{"formula": "B4P3As", "sg": "P3m1, trigonal", "case": "neutral B monovacancy (V_{B}) (site 3 of 4), calculated in a cell of 32 atoms", "xc": "rSCAN", "computed energy of the lowest unoccupied state relative to the highest occupied state [eV]": 0.000}
{"formula": "KAuCl4", "sg": "P21/c", "case": "Mg substituting for Au (site 1 of 2), 1 in 4", "xc": "DSH", "computed energy of the lowest unoccupied state relative to the highest occupied state [eV]": 4.075, "M_tot per cell [μB]": 1, "maximum spin magnetic moment on a single atom [μB]": 0.401}
{"formula": "FeSO4", "sg": "Pnma", "case": "neutral H interstitial, 48-atom cell", "xc": "LC-ωPBE", "computed energy of the lowest unoccupied state relative to the highest occupied state [eV]": 5.555, "M_tot per cell [μB]": 31, "maximum spin magnetic moment on a single atom [μB]": 3.567}
{"formula": "tetragonal SrTiO3", "case": "Ti-site Au (Au_{Ti}), on 1 of 8 sublattice sites", "xc": "GAM", "computed energy of the lowest unoccupied state relative to the highest occupied state [eV]": 0.000}
{"formula": "GaAl2BP4", "sg": "P3m1, trigonal", "case": "neutral Ga-on-P antisite defect (Ga_{P}) (next to 1 B), calculated in a cell of 32 atoms", "xc": "r²SCAN", "remark": "doubtful: the moment doesn't fit the electron count, so bands are partly filled on this k-mesh", "computed energy of the lowest unoccupied state relative to the highest occupied state [eV]": 0.000}
{"formula": "In4GaAs3Sb2", "sg": "Cm, monoclinic", "xc": "HSEsol", "computed energy of the lowest unoccupied state relative to the highest occupied state [eV]": 0.000}
{"formula": "rock-salt NdP", "xc": "GGA-PBEsol", "computed energy of the lowest unoccupied state relative to the highest occupied state [eV]": 0.000}
{"formula": "Nb3S5", "sg": "P1", "case": "neutral Nb vacancy (site 2 of 6), 32-atom cell", "xc": "mBJ", "computed energy of the lowest unoccupied state relative to the highest occupied state [eV]": 0.000}
{"formula": "MnS2", "case": "S-site As (As_{S}) in a sheet, on 1 of 24 sublattice sites", "xc": "TM", "remark": "doubtful: the moment doesn't fit the electron count, so bands are partly filled on this k-mesh", "computed energy of the lowest unoccupied state relative to the highest occupied state [eV]": 0.000}
{"formula": "NaBa3BiO6", "sg": "R-3c, rhombohedral", "case": "O-site F (F_{O}), on 1 of 24 sublattice sites", "xc": "r²SCAN", "computed energy of the lowest unoccupied state relative to the highest occupied state [eV]": 0.606}
{"formula": "tetragonal double perovskite Ba2HoTaO6", "case": "O-site F (F_{O}) (6-fold site), x_F = 16.7%", "xc": "HSE", "computed energy of the lowest unoccupied state relative to the highest occupied state [eV]": 0.000}
{"formula": "Nb2Se", "case": "Nb-site Sb (Sb_{Nb}) (13-fold site) in a sheet, on 1 of 16 sublattice sites", "xc": "HSE", "computed energy of the lowest unoccupied state relative to the highest occupied state [eV]": 0.000}
{"formula": "Ti4AlN3", "sg": "P63/mmc, hexagonal", "case": "Ti-site Cu (Cu_{Ti}) (6-fold site), x_Cu = 12.5%", "xc": "GGA-PBEsol", "computed energy of the lowest unoccupied state relative to the highest occupied state [eV]": 0.000}
{"formula": "InGa5Sb6", "sg": "P1, triclinic", "xc": "SOGGA11", "computed energy of the lowest unoccupied state relative to the highest occupied state [eV]": 0.139}
{"formula": "CaP2O4H4", "sg": "C2/c, monoclinic", "case": "neutral H monovacancy (V_{H}) (site 1 of 2), calculated in a cell of 66 atoms", "xc": "r2SCANh", "computed energy of the lowest unoccupied state relative to the highest occupied state [eV]": 2.998, "M_tot per cell [μB]": 1, "maximum spin magnetic moment on a single atom [μB]": 0.127}
{"formula": "In7GaP6As2", "sg": "Pm, monoclinic", "case": "neutral In-on-P antisite defect (In_{P}) (site 4 of 6), calculated in a cell of 32 atoms", "xc": "GGA-PBEsol", "computed energy of the lowest unoccupied state relative to the highest occupied state [eV]": 0.000}